amorphous HfO2 with 6.7 OH per nm², reaction O-H* + Ru(C6H6)(chd) → O-Ru(C6H6)(chd·H)* (Ru(C6H6)(chd) = (benzene)(1,3-cyclohexadiene)ruthenium), 1.19 nm² cell by r2SCAN+rVV10 (remark: one patch of a glass that a learned potential made) → newly formed H-C bond length in the product 1.09 Å, newly formed Ru-O bond length in the product 2.18 Å